| Formula | Case | Theory | Remark | log10 of the net rate per site in s⁻¹ at 250 °C, for this reaction in the absence of competing ones | log10 of the net rate per site in s⁻¹ at 400 °C, for this reaction in the absence of competing ones | log10 of the net rate per site in s⁻¹ at 550 °C, for this reaction in the absence of competing ones |
|---|---|---|---|---|---|---|
| amorphous Al2O3 with 7.2 OH/nm² | reaction [C2H5O]* + MoCl5 → Cl* + [C2H5O]MoCl4 at a full inhibitor layer of ethanol (bound by EtOH + OH* → C2H5O* + H2O; 5.4 per nm²), less one molecule per cell,, 1.11 nm² slab cell, gas phase at 10 Pa | transition-state theory on rev-vdW-DF2//r2SCAN+rVV10 | not checked against measurements; in the adsorbed product the ligand only bridges to the surface; no saddle was found; one patch of a glass that a learned potential made; the products lie above the transition state; the slab has a lower form; with estimated vibrations | 2.7 | 2.2 | 1.5 |